Simulation summary

PBEsol+DMFT gives D03 GaFe3 a largest lasting moment of a d shell in the paramagnet of 2.352 μB and a largest instantaneous moment of a d shell of 2.630 μB.

PBEsol+DMFT gives a neutral vacant Mn site (Va(Mn)) (site 2 of 2) in Bi2MnTe4 in P-1, No. 2 (28-site supercell) (remark: not the ground state) a largest lasting moment of a d shell in the paramagnet of 4.734 μB and a largest instantaneous moment of a d shell of 4.764 μB.

PBEsol+DMFT predicts that the (11-20) surface of AgCu3Ni2Sn2 in R-3m (4.3 Å film) has a largest lasting moment of a d shell in the paramagnet of 0.141 μB, a largest instantaneous moment of a d shell of 0.971 μB and a mass enhancement of the quasiparticles of 1.349.

PBEsol+DMFT predicts that a neutral vacant Co site (Va(Co)) (next to 4 Ga and 4 Mn) in Ga2Co3Mn in P-3m1, No. 164 (36-site supercell) has a largest lasting moment of a d shell in the paramagnet of 3.460 μB and a largest instantaneous moment of a d shell of 3.636 μB.

PBEsol+DMFT gives a neutral interstitial H atom (H(i)) in VF3 in Pm-3m, No. 221 (32-site supercell) a largest lasting moment of a d shell in the paramagnet of 1.959 μB and a largest instantaneous moment of a d shell of 2.078 μB.

PBEsol+DMFT predicts that PdTi2Si2 in P4/mbm, No. 127 has a largest lasting moment of a d shell in the paramagnet of 0.123 μB, a largest instantaneous moment of a d shell of 1.647 μB and a mass enhancement of the quasiparticles of 1.185.

PBEsol+DMFT gives Nb substituting for Sc in ScMn2Ga4 in I4/mmm (1 in 4) a largest lasting moment of a d shell in the paramagnet of 2.045 μB and a largest instantaneous moment of a d shell of 2.712 μB.

PBEsol+DMFT predicts that Zr10FeSb5 in C2 has a largest lasting moment of a d shell in the paramagnet of 1.212 μB and a largest instantaneous moment of a d shell of 2.137 μB.

PBEsol+DMFT gives BaCaCuBiO5 in P4mm a largest lasting moment of a d shell in the paramagnet of 0.039 μB and a largest instantaneous moment of a d shell of 0.421 μB.

PBEsol+DMFT gives a Ru-on-Al substitution (Ru(Al)) in AlAgTe2 in I-42d, No. 122 (1/10 substitution) a largest lasting moment of a d shell in the paramagnet of 0.759 μB and a largest instantaneous moment of a d shell of 1.558 μB.

PBEsol+DMFT predicts that VPdAg in C2/c has a largest lasting moment of a d shell in the paramagnet of 1.152 μB, a largest instantaneous moment of a d shell of 2.333 μB and a mass enhancement of the quasiparticles of 1.995.

PBEsol+DMFT predicts that a N-on-Se substitution (N(Se)) (site 1 of 4) in CrW2Se4Te2 in P3m1, No. 156 (1/16 substitution) has a largest lasting moment of a d shell in the paramagnet of 3.055 μB and a largest instantaneous moment of a d shell of 3.373 μB.

PBEsol+DMFT predicts that a vanadium-on-Mn substitution in Ir7Mn in I4/mmm, No. 139 (1/4 substitution) has a largest lasting moment of a d shell in the paramagnet of 3.281 μB and a largest instantaneous moment of a d shell of 3.533 μB.

PBEsol+DMFT predicts that the (001) In2Ni2Ca surface in C2/m, No. 12 (thickness t = 9.7 Å) has a largest lasting moment of a d shell in the paramagnet of 0.081 μB, a largest instantaneous moment of a d shell of 0.939 μB and a mass enhancement of the quasiparticles of 1.237.

PBEsol+DMFT gives a Zr-on-Hf substitution (Zr(Hf)) in ZnCoHfSc in P4mm, No. 99 (dopant: Zr, 12.5%) a largest lasting moment of a d shell in the paramagnet of 0.374 μB and a largest instantaneous moment of a d shell of 1.467 μB.

PBEsol+DMFT gives a Cr-on-Mo substitution (Cr(Mo)) (3-fold site) in VMoS3Te in P3m1, No. 156 (1/6 substitution) a largest lasting moment of a d shell in the paramagnet of 0.720 μB and a largest instantaneous moment of a d shell of 2.059 μB.

PBEsol+DMFT gives Rh4MnTi5 in P4/mmm, No. 123 a largest lasting moment of a d shell in the paramagnet of 0.227 μB, a largest instantaneous moment of a d shell of 1.808 μB and a mass enhancement of the quasiparticles of 1.192.

PBEsol+DMFT predicts that a neutral vacant Cr site (Va(Cr)) in Cr2HgSe4 in Fd-3m, No. 227 (28-site supercell) has a largest lasting moment of a d shell in the paramagnet of 3.276 μB and a largest instantaneous moment of a d shell of 3.487 μB.

PBEsol+DMFT predicts that the (11-20) Ti3VC3N surface in R3m, No. 160 (thickness t = 4.5 Å) has a largest lasting moment of a d shell in the paramagnet of 0.133 μB, a largest instantaneous moment of a d shell of 1.766 μB and a mass enhancement of the quasiparticles of 1.137.

PBEsol+DMFT gives TaNb3C3 in Cmcm, No. 63 a largest lasting moment of a d shell in the paramagnet of 0.095 μB, a largest instantaneous moment of a d shell of 1.673 μB and a mass enhancement of the quasiparticles of 1.042.

PBEsol+DMFT gives an Ir-on-Co substitution (Ir(Co)) in PtCo4Ti in F-43m, No. 216 (1/16 substitution) a largest lasting moment of a d shell in the paramagnet of 0.778 μB and a largest instantaneous moment of a d shell of 1.605 μB.

PBEsol+DMFT predicts that Ni2Pd8Fe in C2/m, No. 12 has a largest lasting moment of a d shell in the paramagnet of 3.078 μB and a largest instantaneous moment of a d shell of 3.175 μB.

PBEsol+DMFT gives Ni2YLa2B2N3 in I4/mmm, No. 139 a largest lasting moment of a d shell in the paramagnet of 0.018 μB and a largest instantaneous moment of a d shell of 0.768 μB.

PBEsol+DMFT gives the (001) surface of CrP4 in C2/c (7.9 Å film) a largest lasting moment of a d shell in the paramagnet of 1.390 μB and a largest instantaneous moment of a d shell of 2.296 μB.

PBEsol+DMFT gives the (001) Pb2RuSrO6 surface in P2_1/c, No. 14 (thickness t = 12.4 Å) a largest lasting moment of a d shell in the paramagnet of 1.758 μB and a largest instantaneous moment of a d shell of 2.273 μB.

PBEsol+DMFT predicts that a Bi-on-Te substitution (Bi(Te)) (3-fold site) in VCr4Te8 in P-3m1, No. 164 (1/16 substitution) has a largest lasting moment of a d shell in the paramagnet of 3.757 μB and a largest instantaneous moment of a d shell of 3.937 μB.

PBEsol+DMFT gives a Hf-on-vanadium substitution (Hf(V)) in A15 PtV3 in Pm-3n, No. 223 (dopant: Hf, 16.7%) a largest lasting moment of a d shell in the paramagnet of 0.375 μB and a largest instantaneous moment of a d shell of 1.953 μB.

PBEsol+DMFT gives Ca substituting for Gd in GdNi2 in Fd-3m (25% Ca) a largest lasting moment of a d shell in the paramagnet of 0.070 μB and a largest instantaneous moment of a d shell of 1.013 μB.

PBEsol+DMFT gives an Al-on-B substitution (Al(B)) in NiRhLa2B2N2 in P-4m2, No. 115 (dopant: Al, 25%) a largest lasting moment of a d shell in the paramagnet of 0.029 μB and a largest instantaneous moment of a d shell of 1.199 μB.

PBEsol+DMFT predicts that Al2Co2Ti in I4/mmm, No. 139 has a largest lasting moment of a d shell in the paramagnet of 0.559 μB and a largest instantaneous moment of a d shell of 1.659 μB.

PBEsol+DMFT predicts that an Ag-on-Ni substitution (Ag(Ni)) (site 1 of 5) in Ni5PdPt2 in R3m, No. 160 (dopant: Ag, 20%) has a largest lasting moment of a d shell in the paramagnet of 0.583 μB and a largest instantaneous moment of a d shell of 1.065 μB.

PBEsol+DMFT gives Ga2Ru2YB in P4/mmm, No. 123 a largest lasting moment of a d shell in the paramagnet of 0.045 μB and a largest instantaneous moment of a d shell of 1.467 μB.